Calculated properties

compound, space group, system, functional, result
intermetallic MgZrCuAu, "F-43m, No. 216", -, r²SCAN, mean Bader charge (Mg) 1.58 e; mean Bader charge (Zr) 1.58 e; mean Bader charge (Cu) -1.01 e; mean Bader charge (Au) -2.15 e
intermetallic ScRuCuIn, "Pmmm, No. 47", -, r²SCAN, mean interband ε2 from 800 to 2500 nm 21
Ag12TeO7, "R-3, No. 148", -, r²SCAN, "electrons per atom (filled shells, O 2p) 5.1; band centre from the Fermi level (filled shells, O 2p) -3.64 eV"
delta-magnesium tetrahydroborate, -, -, r²SCAN, volume 8.6 Å³/atom
titanium vanadium molybdenum boride TiV2Mo3B4, "Amm2, No. 38", -, r²SCAN, mean Bader charge (Ti) 1.38 e; mean Bader charge (V) 0.85 e; mean Bader charge (Mo) 0.48 e; mean Bader charge (B) -1.13 e
barium strontium copper telluride BaSrCuTe3, "Cmcm, No. 63", -, r2SCAN+rVV10, field gradient Vzz (Ba) -4.46 ×10²¹ V/m²; field gradient's asymmetry (Ba) 0.48; quadrupole coupling size (Ba) 25.5 MHz; highest NQR line (Ba) 13.2 MHz; field gradient Vzz (Sr) -1.83 ×10²¹ V/m²; field gradient's asymmetry (Sr) 0.82
CsAuI2Cl, "I4/mmm, No. 139", -, HSE, calculated least direct gap 0.85 eV; calculated band gap with spin-orbit coupling 0.74 eV; calculated least direct gap with spin-orbit coupling 0.76 eV
yttrium magnesium zirconium nitride Y2MgZr3N6, "C2/m, No. 12", -, r²SCAN, elastic constant (C46) 4.7 GPa
Au4Sb2Te3, "C2/m, No. 12", Mössbauer hyperfine parameters of 121Sb, r2SCAN+rVV10, isomer shift against InSb (Sb) -2.51 mm/s; quadrupole coupling (Sb) 4.75 mm/s; field gradient Vzz (Sb) -10.8 ×10²¹ V/m²; field gradient's asymmetry (Sb) 0.28
zirconium tantalum selenide ZrTaSe4, "C2/m, No. 12", -, r2SCAN+rVV10, "electrons per atom (filled shells, Zr 4d) 2.8; electrons per atom (filled shells, Ta 5d) 3.7; electrons per atom (filled shells, Se 4p) 4.4; band centre from the Fermi level (filled shells, Se 4p) -3.51 eV"
barium manganese oxide Ba2MnO4, "Pna21, No. 33", -, r2SCAN+U, largest spin moment within a sphere 2.33 μB; mean spin splitting in the top 1 eV of filled states 0.022 eV; mean spin splitting in the bottom 1 eV of empty states 0.008 eV
Ni9Al2As, P4/mmm, -, r²SCAN, shear modulus 102 GPa; Young's modulus 262 GPa; Poisson ratio 0.29; density 8.26 g/cm³; hydrostatic bulk modulus 203 GPa; universal anisotropy index 0.41
thallium indium bromide TlIn3Br8, "C2/m, No. 12", -, r2SCAN+rVV10, hole mass (at 19° from the normal to the bc plane) 2.8 m_e; hole mass (at 19° from c) 5.0 m_e; hole mass (along b) 7.2 m_e
Cs3Ge2I4Cl3, "Imm2, No. 44", -, r2SCAN+rVV10, mean Bader charge (Cs) 0.84 e; mean Bader charge (Ge) 0.96 e; mean Bader charge (I) -0.59 e; mean Bader charge (Cl) -0.69 e
intermetallic Y3AuZn2, "P4/mmm, No. 123", -, r²SCAN, calculated band gap 0.00 eV
Ca5As4, Cmce, -, r2SCAN+rVV10, mean Bader charge (Ca) 1.40 e; mean Bader charge (As) -1.74 e
intermetallic ScPd4Au3, "I4/mmm, No. 139", -, r²SCAN, field gradient Vzz (Sc) 0.07 ×10²¹ V/m²; field gradient's asymmetry (Sc) 0.00; quadrupole coupling size (Sc) 0.390 MHz; highest NQR line (Sc) 0.083 MHz; field gradient Vzz (Pd) -5.24 ×10²¹ V/m²; field gradient's asymmetry (Pd) 0.30
NiFe2(PO4)2, "P21, No. 4", -, r2SCAN+U, bulk modulus 102 GPa
potassium thallium uranium sulfide K2TlUS4, "P2/m, No. 10", -, HSE, calculated band gap 1.59 eV
C20H15N2OP, "P-1, No. 2", -, r2SCAN+rVV10, mean Bader basin volume (C) 11.5 Å³; mean Bader basin volume (H) 6.6 Å³; mean Bader basin volume (P) 5.1 Å³; mean Bader basin volume (O) 18.5 Å³; mean Bader basin volume (N) 16.6 Å³
intermetallic NbCoZn2, "F-43m, No. 216", -, r²SCAN, interband ε2 (3 eV) 19; interband ε2 (5 eV) 9.5
intermetallic PdAgAu2, "Fm-3m, No. 225", -, r²SCAN, calculated band gap 0.00 eV
intermetallic In2Sn, "Fm-3m, No. 225", -, r²SCAN, interband ε2 (3 eV) 11; interband ε2 (5 eV) 2.2
CsPtUO6, Imma, -, r²SCAN, calculated band gap with spin-orbit coupling 0.00 eV